First-principles data

HSE06 on r2SCAN geometries run on low-density non-crystalline InGaZnO4 (mass density 5.53 g/cm³), O atom (bonded to 1 In, 1 Ga and 1 Zn; 2.99 Å from the defect) at interstitial H (charge -1; as a hydroxyl; nearest metals Zn at 2.5 Å, Ga at 2.6 Å, In at 2.7 Å, Zn at 2.8 Å and Ga at 3.0 Å) (remark: such values missed their lab check; a learned potential made the glass; the structure isn't a minimum in HSE06; metals trap two of the electrons, and in HSE06 such forms are almost never as stable as charge +1; includes a lasting rearrangement of the glass) finished: quadrupole coupling C_Q of ¹⁷O = 4.53 MHz